| formula | case | method | remark | result |
|---|---|---|---|---|
| non-crystalline Ga-Zn oxide of metal composition Ga:Zn = 1:1 | O atom (bonded to 2 Ga and 1 Zn; to 2 Ga without the defect; 3.82 Å from the defect) at an O vacancy holding one H (charge -1; as H on metal; the missing O was bonded to 2 Ga and 1 Zn; nearest metals Ga at 1.8 Å, Ga at 1.8 Å, Zn at 2.4 Å, Zn at 3.0 Å and Zn at 3.3 Å) | r²SCAN | such values missed their lab check; a learned potential made the glass; metals trap two of the electrons | ¹⁷O QCC (C_Q) 5.28 MHz; asymmetry parameter of the nuclear quadrupole interaction 0.77 |
| the reaction SiH(CH3)3* → SiH(CH3)2* + CH3* on Mo(110) precovered with 10.7 F per nm² | 1.12 nm² cell | harmonic transition-state theory on rev-vdW-DF2 | this method missed its lab check on clean surfaces' barriers; the layer rearranges into a higher form than its reference, and a lower one may exist; the layer has a lower arrangement that the search missed; only an estimate, as no saddle converged; may be too fast, as any rise to the separated fragments isn't counted | log10 of the rate constant of the forward reaction in s⁻¹ at 200 °C -2.9; log10 of the rate constant of the forward reaction in s⁻¹ at 300 °C -0.3; log10 of the rate constant of the forward reaction in s⁻¹ at 400 °C 1.5 |
| the gas-phase reaction Hf(MeCp)2(CH3)2 + Si(OH)(CH3)(OSiH3)2 → Hf(OSi(CH3)(OSiH3)2)(MeCp)(CH3)2 + MeCpH | second reactant: a molecular model of a silanol beside a methyl; surface modeled: a low-k organosilicate; MeCpH: 1-methylcyclopentadiene | ωB97X-D3(BJ) | - | R_H–O (reacting bond in reactant 2) 0.96 Å; Mayer bond order of the reacting H-O bond in the second reactant 0.93 |
| Ir(100) slab with a CH3O adsorbate layer | 1.19 nm² cell | r²SCAN+rVV10//rev-vdW-DF2 | - | adsorbate formation energy, averaged over all adsorbates at 8.4/nm², with respect to CH4(g), H2O(g) and H2(g) 0.85 eV; adsorbate formation energy, averaged over all adsorbates at 10.1/nm², with respect to CH4(g), H2O(g) and H2(g) 1.07 eV |